formula; symmetry; case; functional; result; expt.
FeCoNi2; P4/mmm; -1% biaxial strain in the (001) plane; PBEsol+DMFT; "largest lasting moment of a d shell in the paramagnet 2.346 μB; largest instantaneous moment of a d shell 2.642 μB"; -
SnSiO4; I-4; -; HSE06; calculated smallest direct gap 5.428 eV; -
chalcopyrite AgInSe2; I-42d; +1.5% biaxial strain in the (110) plane; HSE06; "calculated smallest direct gap 0.950 eV; energy relative to the unstrained cell 2.944 meV/atom; mean in-plane stress, positive in tension 1.107 GPa"; unstrained AgInSe2 (I-42d): band gap 1.18 eV
MoRh; P2/m; -; r2SCAN; volume 14 Å³ per atom; -
HfPdNi2Ge2; P4mm; ε_biax = +1% in the (001) plane; r2SCAN; strain normal to the (001) plane -1.190 %; -
YPdZnGa2; I-4m2; -; LDA; formation energy -0.7 eV per atom; -
Ru2NiAl3; P4/mmm; -; HSE12; lowest optical phonon at the zone centre (negative if imaginary) 124.0 cm⁻¹; -
Cs3LaY2S6; Cm; lattice fixed to that of Cs3LaSc2S6; HSE06; calculated band gap 3.2 eV; -